Simulation summary

revPBE+D3(BJ) run on Li2N2S3O3 in C2 (remark: doubtful: the cell and its end members may not have kept one structure) finished: alloy formation enthalpy from the R-3c parent compounds LiNO3 and LiNS3 = 83.75 meV per atom